Computed values

Task: estimate the LDA result for VTa2CN2 (P3m1).
Answer: mean density of states in a window of roughly ±0.2 eV centred on EF 0.470 states/eV per atom

Task: estimate the PBEsol result for In2PAs (P-4m2).
Answer: lowest zone-center optical phonon frequency (negative if imaginary) 56.00 cm-1

Task: estimate the PBEsol result for TiSi2C3 (P3m1).
Answer: calculated energy band gap 0.6 eV

Task: estimate the GW (G₀W₀@PBE) result for Al3As2Sb (I-4m2) (+2% biaxial strain in the (001) plane).
Answer: calculated energy band gap 1.7 eV

Q: What does r2SCAN give for InGa2P3 (I-4m2) (-2.4% uniaxial strain along [100])?
A: The mean atomic volume is 22 A^3/atom.

Q: What does PBE give for MnFe4Co3 (Cmm2)?
A: The mean density of states in a window of roughly ±0.2 eV centred on EF is 1.014 states/eV per atom, the degree of spin polarisation around EF is -11.80 % and the largest atomic spin magnetic moment is 2.589 μB.

Q: What does r²SCAN+D3(BJ) give for Mo2SSe3 (P-3m1) ((0001)-plane biaxial strain: -0.75%)?
A: The electron effective mass m* is 0.61 mₑ.

Q: What does PBE give for FeNi3B4 (Pm) (remark: doubtful: it includes the strain energy of another functional's geometry)?
A: The E_form is -0.3 eV per atom.

Task: estimate the MACE-MPA-0 (machine-learned potential) result for orthorhombic tridymite (SiO2) (C2221) (+1% uniaxial deformation along [001]).
Answer: strain energy per atom 0.359 meV atom⁻¹ and tension-positive uniaxial stress 0.688 GPa

Q: What does GLLB-SC give for wurtzite BN (+1.2% uniaxial deformation along [1-100])?
A: The electron effective mass m* is 0.43 mₑ.

Task: estimate the PBE result for Ge2Si (Fm-3m).
Answer: mean atomic volume 20 A^3/atom

Task: estimate the PBEsol result for TiPdSi2 (Pmc21).
Answer: unit-cell parameter a 3.728 Å, unit-cell edge length b 4.758 Å, lattice parameter c 6.525 Å, ρ_calc 6.039 g/cm^3, average nearest-neighbor distance ⟨dNN⟩ 2.442 Å and minimum first-shell coordination distance d_min of Si 2.435 Å

Task: estimate the r²SCAN+rVV10 result for Co2ZnC (Fm-3m).
Answer: mean density of states in a window of roughly ±0.2 eV centred on EF 0.609 states/eV per atom and ⟨vF⟩ 1.716 10⁵ m/s

Task: estimate the LDA result for RuCo2Cu (Cm) (+3% (100) biaxial strain, out-of-plane dimension fixed).
Answer: net magnetic moment μ 0.8 μ_B/atom

Task: estimate the LDA result for Cs2PbCdBr6 (Pmm2) (+2.4% uniaxial strain along [010], other dimensions held).
Answer: strain energy per atom 3.183 meV atom⁻¹ and tension-positive uniaxial stress 1.220 GPa

Task: estimate the LDA result for Ti2GaAl (Pmm2).
Answer: mean atomic volume 15 A^3/atom